First-principles data

With GGA-PBEsol, we obtain for Cr<sub>4</sub>GaSe<sub>4</sub>Te<sub>4</sub> (space group F-43m) a density of 6.723 g/cm³, a mean distance to the nearest neighbour of 2.404 Å, a lattice constant a of 10.29 Å and a mean distance from the Cr site to its 3 nearest neighbours of 2.347 Å. With HSE06, we obtain for MnO<sub>6</sub>SrW (space group P312) a bulk modulus of 110 GPa. With WC, we obtain for SrTiH4 (space group R-3m) (at 2 GPa) a calculated band gap of 0.0 eV. With HSE06+D3, we obtain for C3BrN (space group P21/m) a shortest distance from C to its first shell of neighbours of 1.160 Å and a longest distance from C to its first shell of neighbours of 1.357 Å. Calculations on Ag<sub>2</sub>Al<sub>3</sub>CoMo<sub>2</sub> (space group P4mm) with HISS yield a density of states within about 0.2 eV of the Fermi level of 0.241 states/eV per atom, a spin polarisation near the Fermi level of -10.00 % and a largest spin moment on one atom of 2.524 μB. Calculations on Mn<sub>2</sub>PdPt (space group Pmmm) with GGA-PBEsol (remark: not the ground state; doubtful) yield a formation energy of -0.2 eV/atom. Calculations on In3B2As5 (space group Imm2) (+1.5% biaxial strain in the (100) plane) with GGA-PBEsol yield an energy relative to the unstrained cell of 4.999 meV/atom and a mean in-plane stress, positive in tension of 2.494 GPa. With GGA-PBEsol, we obtain for Bi<sub>2</sub>GeMg (space group P4/mmm) (remark: doubtful) a density of states within about 0.2 eV of the Fermi level of 0.504 states/eV per atom and a mean Fermi velocity of 9.099 10⁵ m/s. Calculations on Rb2GeClBr5 (space group I4mm) (+1.6% biaxial strain in the (001) plane) with HSE06 yield a mean electron effective mass of 0.46 m_e. Calculations on O<sub>6</sub>RuTaTi (space group P4<sub>2</sub>nm) with SCAN (remark: doubtful: the run may have ended in a false, metastable or unconverged electronic or spin state) yield a density of states within about 0.4 eV of the Fermi level of 0.423 states/eV per atom, a spin polarisation near the Fermi level of -22.22 % and a largest spin moment on one atom of 0.134 μB. Calculations on W2Rh2CoAl5 (space group P1) (Cm order) with r²SCAN yield a volume of 14 Å³/atom. With r²SCAN, we obtain for MgLa2Co2 (space group Cmmm) (-2.4% uniaxial strain along [001]) a net magnetic moment of 0.4 μB/atom.